Relaxed structures from a DFT study of interstitial H at the Sb core of the 30° Shockley partial in AlSb (F-43m)

They can include metastable forms and reference structures, such as a clean host or a free molecule. Learned potentials proposed many of the starting structures, and made any amorphous part.

The defect in the dipole's cell (Al288HSb288, charge -1), relaxed in r2SCAN:
577
Lattice="23.3494 -21.4254 1.0394 22.1577 21.4254 -0.9375 0 0 17.4789" pbc="T T T"
Sb 13.616 10.249 -0.402
Al 16.157 11.131 -0.264
Al 31.302 11.164 -0.331
Sb 18.729 6.679 -0.214
Sb 26.316 6.673 -0.179
Al 21.259 7.562 -0.177
Al 28.83 7.565 -0.239
Sb 21.235 10.238 -0.191
Sb 28.799 10.238 -0.242
Al 23.761 11.127 -0.185
Sb 16.185 13.812 -0.234
Al 18.725 14.697 -0.155
Al 26.291 14.699 -0.18
Al 18.792 4.003 -0.142
Al 26.389 4 -0.12
Sb 23.769 13.804 -0.146
Sb 18.792 17.372 -0.061
Sb 26.333 17.375 -0.095
Al 16.444 0.446 0.041
Al 24.008 0.435 0.036
Al 21.331 18.279 -0.032
Sb 13.945 -0.473 0.097
Al 14.095 -3.139 0.286
Al 29.272 -3.119 0.251
Sb 31.914 -7.564 0.42
Sb 34.466 -3.911 0.415
Al 11.639 -6.7 0.485
Al 34.446 -6.616 0.522
Sb 11.597 -4.029 0.46
Sb 9.133 -7.603 0.642
Al 6.696 -3.151 0.768
Al 37.026 -3.067 0.911
Sb 6.885 -0.465 0.904
Al 4.391 0.459 1.022
Sb 44.88 -0.466 1.182
Al 42.388 0.447 1.241
Sb 4.632 3.131 1.318
Sb 37.193 -0.407 1.368
Al 7.196 4.008 1.384
Sb 7.247 6.689 1.492
Al 37.58 4.077 1.617
Sb 37.624 6.739 1.655
Al 9.799 7.543 1.693
Sb 12.418 3.076 1.825
Sb 35.073 3.259 1.808
Al 32.589 7.628 1.802
Sb 32.569 10.289 1.828
Al 12.347 11.17 1.759
Al 14.955 3.993 1.95
Sb 14.908 6.675 1.867
Sb 30.097 6.683 1.937
Sb 17.432 10.243 1.934
Al 30.161 4.006 2.002
Sb 22.528 6.669 2.015
Al 17.445 7.563 1.957
Al 25.049 7.556 2.006
Sb 25.015 10.228 1.996
Al 19.966 11.129 1.991
Al 27.533 11.114 1.954
Sb 19.985 13.807 2.031
Sb 27.52 13.783 1.994
Al 22.515 14.7 2.049
Sb 32.742 -0.455 2.117
Sb 20.076 3.112 2.063
Sb 27.656 3.108 2.067
Al 22.598 3.996 2.078
Sb 22.573 17.377 2.142
Al 25.103 18.287 2.115
Sb 17.71 -0.451 2.248
Sb 25.307 -0.46 2.216
Al 20.221 0.441 2.22
Al 27.816 0.435 2.179
Al 12.746 0.45 2.285
Sb 20.401 -18.299 2.397
Al 22.923 -17.394 2.362
Sb 22.995 -14.718 2.443
Al 22.993 -6.69 2.446
Sb 22.932 -4.017 2.37
Al 17.861 -3.122 2.387
Al 25.453 -3.131 2.377
Al 17.976 -13.806 2.505
Al 25.524 -13.825 2.455
Sb 17.98 -11.135 2.529
Sb 25.55 -11.148 2.483
Al 28.084 -10.265 2.53
Al 20.497 -10.25 2.482
Sb 20.474 -7.577 2.46
Sb 28.076 -7.587 2.498
Al 15.413 -6.696 2.535
Sb 15.358 -4.024 2.472
Sb 30.567 -4.014 2.478
Al 33.092 -3.078 2.53
Al 30.608 -6.691 2.579
Al 35.054 0.719 2.616
Sb 33.17 -11.183 2.687
Al 12.928 -10.251 2.65
Sb 12.899 -7.58 2.662
Sb 35.718 -7.557 2.74
Al 10.384 -3.301 2.737
Al 7.873 -6.76 2.855
Sb 7.868 -4.103 2.937
Al 38.267 -6.702 2.98
Sb 10.411 -0.644 3.007
Sb 38.325 -4.023 3.071
Al 40.889 -3.146 3.172
Sb 3.131 -0.454 3.208
Al 8.021 0.491 3.154
Al 0.624 0.451 3.284
Sb 41.145 -0.477 3.405
Al 38.65 0.396 3.507
Sb 8.464 3.115 3.594
Sb 38.804 3.096 3.75
Al 11.06 3.905 3.949
Sb 11.069 6.612 3.918
Al 36.365 7.624 3.85
Al 33.87 4.183 4.003
Sb 33.83 6.822 3.993
Al 13.606 7.547 4.028
Sb 13.612 10.245 3.97
Al 31.311 11.137 4.04
Al 28.834 7.566 4.128
Sb 28.799 10.237 4.128
Al 16.152 11.133 4.108
Sb 16.176 13.818 4.139
Sb 16.261 3.106 4.171
Sb 31.428 3.108 4.173
Al 18.791 4 4.23
Al 26.387 3.996 4.246
Sb 18.727 6.675 4.157
Sb 26.321 6.67 4.187
Al 21.257 7.559 4.193
Sb 21.233 10.235 4.178
Al 23.758 11.125 4.186
Sb 23.766 13.801 4.226
Al 18.718 14.698 4.219
Al 26.287 14.694 4.196
Al 31.523 0.411 4.326
Sb 23.876 3.106 4.27
Sb 18.778 17.376 4.319
Sb 26.329 17.372 4.283
Al 21.318 18.281 4.34
Sb 21.528 -0.455 4.398
Sb 29.025 -0.462 4.407
Al 16.461 0.441 4.439
Al 24.034 0.435 4.386
Sb 24.174 -18.294 4.538
Al 26.714 -17.396 4.55
Al 21.655 -3.126 4.541
Sb 13.958 -0.466 4.544
Al 19.147 -17.403 4.598
Sb 26.788 -14.717 4.64
Al 21.736 -13.826 4.635
Sb 24.263 -7.584 4.639
Al 19.206 -6.69 4.642
Sb 19.145 -4.018 4.568
Sb 26.735 -4.027 4.584
Al 29.259 -3.125 4.627
Sb 19.217 -14.723 4.671
Al 29.328 -13.832 4.71
Sb 21.755 -11.149 4.663
Sb 29.362 -11.147 4.73
Al 16.719 -10.251 4.722
Al 24.279 -10.259 4.663
Sb 16.694 -7.583 4.704
Al 26.792 -6.701 4.669
Al 14.107 -3.143 4.667
H 10.736 -0.594 4.691
Sb 14.207 -11.143 4.805
Al 31.903 -10.257 4.847
Sb 31.918 -7.561 4.789
Sb 34.482 -3.909 4.779
Al 11.656 -6.75 4.896
Al 34.452 -6.615 4.889
Sb 11.63 -4.085 4.936
Sb 9.139 -7.625 5.02
Al 6.691 -3.153 5.163
Al 35.11 0.72 5.232
Al 37.064 -3.101 5.258
Sb 6.859 -0.469 5.35
Al 4.369 0.458 5.426
Sb 44.842 -0.46 5.552
Al 42.337 0.446 5.634
Sb 37.42 -0.474 5.716
Sb 4.623 3.131 5.697
Al 7.18 4.014 5.779
Al 37.605 4.081 5.949
Sb 7.243 6.693 5.869
Sb 37.63 6.742 6.011
Sb 35.115 3.236 6.131
Al 9.795 7.544 6.068
Al 12.344 11.171 6.129
Sb 12.394 3.028 6.21
Sb 14.898 6.653 6.239
Al 32.582 7.627 6.208
Sb 32.569 10.283 6.218
Al 14.94 3.964 6.322
Al 30.15 4.006 6.34
Sb 30.09 6.681 6.307
Al 17.436 7.551 6.327
Sb 17.426 10.232 6.301
Al 27.535 11.112 6.325
Sb 20.088 3.113 6.429
Sb 27.647 3.106 6.437
Al 22.607 3.998 6.446
Sb 22.533 6.671 6.383
Al 25.053 7.556 6.372
Sb 25.016 10.228 6.366
Al 19.961 11.12 6.36
Sb 19.981 13.797 6.398
Sb 27.522 13.782 6.368
Al 22.509 14.694 6.419
Sb 32.958 -0.393 6.471
Sb 22.563 17.37 6.507
Al 25.086 18.282 6.488
Sb 17.79 -0.461 6.595
Sb 25.277 -0.465 6.598
Al 20.28 0.444 6.574
Al 27.774 0.433 6.575
Al 22.914 -17.395 6.734
Sb 22.928 -4.02 6.739
Al 25.448 -3.134 6.748
Sb 20.388 -18.299 6.77
Sb 22.991 -14.717 6.813
Al 25.521 -13.823 6.825
Sb 20.472 -7.578 6.829
Al 22.991 -6.692 6.815
Sb 15.391 -4.044 6.832
Sb 30.59 -3.991 6.843
Al 17.889 -3.134 6.752
Al 12.667 0.396 6.771
Al 17.981 -13.804 6.868
Sb 17.982 -11.136 6.897
Sb 25.551 -11.144 6.852
Al 28.086 -10.259 6.905
Al 20.497 -10.25 6.85
Sb 28.084 -7.577 6.87
Al 15.436 -6.716 6.9
Al 30.619 -6.675 6.948
Al 33.122 -3.043 6.888
Al 12.947 -10.317 7.015
Sb 12.947 -7.666 7.022
Sb 33.168 -11.183 7.058
Sb 35.712 -7.556 7.112
Al 7.876 -6.761 7.227
Al 10.386 -3.279 7.196
Sb 7.87 -4.101 7.326
Al 38.259 -6.698 7.36
Sb 38.305 -4.017 7.466
Al 40.865 -3.134 7.55
Sb 3.083 -0.459 7.576
Al 0.599 0.458 7.639
Al 8.011 0.464 7.612
Sb 10.389 -0.672 7.849
Sb 41.051 -0.456 7.81
Al 38.548 0.477 7.958
Sb 8.461 3.103 7.972
Sb 38.783 3.152 8.133
Al 36.372 7.591 8.224
Al 11.059 3.909 8.325
Al 33.867 4.053 8.347
Sb 11.068 6.614 8.288
Sb 13.612 10.244 8.338
Sb 33.856 6.722 8.354
Al 13.605 7.547 8.396
Al 31.3 11.143 8.412
Sb 16.28 3.107 8.536
Sb 31.391 3.131 8.533
Sb 18.733 6.68 8.525
Al 28.83 7.556 8.501
Sb 21.233 10.237 8.548
Sb 28.796 10.227 8.499
Al 16.153 11.126 8.475
Sb 16.18 13.808 8.504
Al 31.604 0.469 8.615
Sb 23.879 3.106 8.643
Al 18.803 4.007 8.594
Al 26.39 3.998 8.619
Sb 26.315 6.669 8.559
Al 21.262 7.562 8.561
Al 23.758 11.124 8.555
Sb 23.76 13.799 8.596
Al 18.719 14.694 8.584
Al 26.281 14.693 8.566
Sb 29.096 -0.453 8.744
Sb 18.781 17.37 8.676
Sb 26.309 17.367 8.654
Al 21.316 18.278 8.706
Sb 21.524 -0.456 8.784
Al 16.576 0.448 8.774
Al 24.024 0.434 8.771
Sb 24.168 -18.291 8.908
Al 26.706 -17.389 8.926
Sb 19.152 -4.024 8.944
Al 21.66 -3.128 8.915
Sb 14.12 -0.497 8.852
Al 19.144 -17.393 8.974
Sb 19.213 -14.715 9.044
Sb 26.783 -14.712 9.01
Al 21.733 -13.822 9.006
Sb 21.754 -11.144 9.034
Al 24.279 -10.255 9.033
Sb 24.265 -7.579 9.009
Al 19.208 -6.696 9.017
Al 26.794 -6.694 9.038
Sb 26.741 -4.018 8.953
Al 14.145 -3.179 9.029
Al 29.269 -3.12 8.991
Al 29.328 -13.838 9.092
Sb 29.361 -11.152 9.104
Al 16.718 -10.265 9.094
Sb 16.698 -7.594 9.081
Sb 14.21 -11.174 9.189
Al 31.901 -10.258 9.218
Sb 31.913 -7.562 9.16
Al 11.693 -6.872 9.237
Sb 11.714 -4.244 9.25
Sb 34.465 -3.909 9.154
Al 34.445 -6.614 9.262
Sb 9.14 -7.628 9.389
Al 6.659 -3.139 9.533
Al 37.027 -3.065 9.649
Sb 6.721 -0.453 9.744
Al 4.263 0.476 9.806
Sb 44.853 -0.465 9.908
Al 42.368 0.45 9.972
Sb 37.197 -0.405 10.106
Sb 4.611 3.137 10.072
Al 7.19 3.984 10.167
Sb 7.243 6.672 10.247
Al 37.581 4.078 10.36
Sb 37.622 6.739 10.403
Al 9.793 7.54 10.441
Sb 35.073 3.258 10.549
Al 32.588 7.616 10.543
Al 12.344 11.169 10.498
Sb 12.444 3.061 10.563
Sb 14.914 6.676 10.604
Sb 32.573 10.273 10.57
Al 14.971 3.995 10.687
Al 30.16 4.001 10.743
Sb 30.096 6.676 10.678
Al 17.449 7.565 10.696
Al 25.053 7.559 10.745
Sb 17.431 10.243 10.673
Sb 25.019 10.231 10.735
Al 19.965 11.127 10.731
Al 27.537 11.118 10.692
Sb 27.53 13.788 10.731
Sb 10.448 -0.689 10.827
Sb 20.088 3.115 10.8
Sb 27.654 3.106 10.808
Al 22.606 4.001 10.816
Sb 22.533 6.673 10.753
Sb 19.977 13.804 10.771
Al 22.505 14.696 10.79
Sb 32.742 -0.453 10.858
Al 27.814 0.433 10.922
Sb 22.551 17.371 10.882
Al 25.072 18.281 10.858
Sb 17.79 -0.458 10.989
Sb 25.304 -0.46 10.962
Al 12.843 0.431 10.986
Al 20.277 0.446 10.961
Sb 20.392 -18.297 11.137
Al 22.912 -17.389 11.103
Sb 22.932 -4.016 11.114
Al 17.895 -3.131 11.126
Al 25.452 -3.131 11.119
Sb 22.989 -14.713 11.183
Al 17.975 -13.806 11.246
Al 25.518 -13.821 11.196
Sb 25.546 -11.144 11.222
Al 20.496 -10.25 11.224
Sb 20.473 -7.577 11.206
Sb 28.073 -7.584 11.24
Al 22.993 -6.69 11.188
Sb 15.402 -4.048 11.214
Sb 30.565 -4.012 11.218
Sb 17.979 -11.136 11.275
Al 28.081 -10.263 11.276
Al 15.437 -6.719 11.274
Al 30.606 -6.69 11.32
Al 33.091 -3.078 11.27
Sb 33.167 -11.186 11.427
Al 12.951 -10.324 11.398
Sb 12.953 -7.677 11.415
Al 10.429 -3.311 11.392
Al 35.057 0.719 11.356
Sb 35.716 -7.558 11.478
Al 7.884 -6.742 11.592
Al 38.265 -6.703 11.719
Sb 7.895 -4.081 11.671
Sb 38.323 -4.023 11.81
Al 40.885 -3.146 11.913
Al 8.175 0.392 11.886
Sb 3.022 -0.461 11.962
Al 0.547 0.46 12.03
Sb 41.145 -0.476 12.148
Al 38.65 0.396 12.25
Sb 8.516 3.047 12.332
Sb 38.801 3.097 12.494
Al 36.368 7.62 12.608
Al 11.091 3.899 12.691
Al 33.87 4.181 12.745
Sb 11.079 6.608 12.65
Sb 33.831 6.821 12.737
Sb 13.614 10.248 12.707
Al 13.611 7.551 12.763
Al 16.154 11.136 12.847
Al 31.311 11.139 12.775
Sb 16.277 3.113 12.907
Sb 31.428 3.107 12.915
Sb 18.734 6.681 12.895
Sb 26.321 6.671 12.928
Al 21.262 7.563 12.932
Al 28.834 7.567 12.868
Sb 21.236 10.238 12.917
Sb 28.8 10.237 12.866
Al 23.76 11.127 12.924
Sb 16.175 13.82 12.879
Al 26.286 14.698 12.929
Sb 23.876 3.107 13.013
Al 18.801 4.006 12.965
Al 26.387 3.997 12.987
Sb 23.766 13.801 12.962
Al 18.716 14.699 12.96
Sb 26.328 17.372 13.008
Sb 29.024 -0.461 13.15
Al 16.503 0.446 13.139
Al 24.034 0.436 13.138
Al 31.523 0.411 13.068
Sb 18.774 17.375 13.061
Al 21.311 18.281 13.085
Sb 14.027 -0.471 13.22
Sb 21.528 -0.452 13.164
Sb 24.158 -18.29 13.28
Al 19.143 -17.401 13.341
Al 26.699 -17.386 13.299
Sb 19.148 -4.016 13.324
Sb 26.733 -4.024 13.327
Al 21.659 -3.124 13.289
Sb 19.215 -14.721 13.415
Sb 26.78 -14.709 13.381
Al 21.732 -13.824 13.378
Sb 21.752 -11.147 13.406
Al 24.277 -10.257 13.405
Sb 24.261 -7.582 13.382
Al 19.207 -6.688 13.392
Al 26.79 -6.698 13.411
Al 14.119 -3.148 13.379
Al 29.258 -3.124 13.369
Al 29.327 -13.839 13.459
Sb 29.362 -11.152 13.471
Al 16.719 -10.25 13.47
Sb 16.696 -7.582 13.461
Sb 31.917 -7.562 13.529
Sb 34.482 -3.91 13.519
Sb 14.211 -11.148 13.581
Al 31.902 -10.258 13.588
Al 11.674 -6.776 13.585
Al 34.451 -6.616 13.628
Sb 11.66 -4.127 13.588
Sb 9.148 -7.625 13.75
Al 6.682 -3.128 13.886
Al 37.065 -3.102 14
Sb 6.791 -0.447 14.037
Al 35.113 0.718 13.973
Al 4.317 0.466 14.122
Sb 44.824 -0.462 14.317
Al 42.326 0.445 14.387
Sb 4.626 3.131 14.426
Sb 37.424 -0.476 14.459
Al 7.21 3.965 14.507
Sb 7.252 6.659 14.601
Al 37.606 4.081 14.696
Sb 37.631 6.742 14.766
Al 9.798 7.537 14.8
Sb 12.442 3.056 14.936
Sb 35.116 3.235 14.873
Al 32.583 7.636 14.949
Al 12.345 11.169 14.867
Sb 10.301 -0.609 14.974
Sb 14.914 6.677 14.973
Sb 30.092 6.686 15.048
Sb 17.434 10.244 15.04
Sb 32.569 10.294 14.957
Al 14.96 3.995 15.056
Al 30.15 4.011 15.081
Sb 22.533 6.672 15.123
Al 17.448 7.566 15.064
Al 25.053 7.559 15.112
Sb 25.02 10.232 15.104
Al 19.968 11.127 15.1
Al 27.538 11.122 15.061
Sb 19.987 13.803 15.137
Sb 27.531 13.792 15.097
Sb 32.96 -0.394 15.211
Sb 20.082 3.115 15.172
Sb 27.647 3.109 15.178
Al 22.603 3.998 15.188
Al 22.515 14.698 15.156
Sb 22.573 17.373 15.245
Al 25.1 18.283 15.217
Sb 25.276 -0.463 15.348
Al 20.244 0.445 15.33
Al 27.774 0.436 15.319
Sb 17.739 -0.449 15.358
Al 12.672 0.399 15.351
Sb 20.384 -18.299 15.512
Al 22.908 -17.392 15.477
Sb 22.927 -4.018 15.488
Al 17.869 -3.121 15.497
Al 25.447 -3.132 15.492
Sb 22.989 -14.715 15.555
Al 17.98 -13.802 15.614
Al 25.518 -13.821 15.568
Sb 17.981 -11.132 15.646
Sb 25.55 -11.142 15.593
Al 28.085 -10.256 15.642
Al 20.497 -10.248 15.596
Sb 20.471 -7.575 15.578
Sb 28.085 -7.575 15.608
Al 15.42 -6.694 15.645
Al 22.99 -6.69 15.56
Sb 15.367 -4.022 15.58
Sb 30.591 -3.991 15.582
Al 33.123 -3.043 15.628
Al 30.62 -6.675 15.687
Al 10.376 -3.125 15.731
Sb 33.169 -11.188 15.795
Al 12.935 -10.268 15.772
Sb 12.916 -7.605 15.782
Sb 35.713 -7.557 15.851
Al 7.884 -6.735 15.949
Sb 7.901 -4.078 16.026
Al 38.26 -6.699 16.101
Sb 38.306 -4.017 16.208
Al 8.214 0.416 16.21
Al 40.867 -3.136 16.295
Sb 3.109 -0.459 16.316
Al 0.62 0.455 16.389
Sb 41.053 -0.459 16.565
Al 38.55 0.473 16.705
Sb 8.497 3.071 16.705
Sb 38.786 3.147 16.876
Al 11.071 3.915 17.037
Sb 11.077 6.62 17.021
Al 36.365 7.614 16.968
Al 33.868 4.059 17.087
Sb 33.855 6.73 17.094
Al 13.611 7.553 17.132
Sb 16.264 3.113 17.278
Sb 31.392 3.134 17.273
Al 31.607 0.471 17.354
Sb 23.875 3.107 17.385
Sb 21.5 -0.454 17.532
Sb 29.1 -0.452 17.483
Sb 24.176 -18.292 17.643
Al 19.146 -17.395 17.717
Al 26.715 -17.392 17.655
Sb 26.788 -14.714 17.748
Al 21.735 -13.823 17.748
Sb 24.268 -7.58 17.749
Sb 19.134 -4.015 17.689
Sb 26.744 -4.018 17.692
Al 21.646 -3.125 17.658
Sb 19.215 -14.717 17.786
Al 29.333 -13.84 17.812
Sb 29.364 -11.153 17.835
Sb 21.757 -11.146 17.775
Al 16.711 -10.25 17.837
Al 24.281 -10.256 17.774
Sb 16.682 -7.578 17.825
Al 19.197 -6.688 17.759
Al 26.797 -6.694 17.777
Sb 14.197 -11.143 17.939
Al 31.903 -10.261 17.954
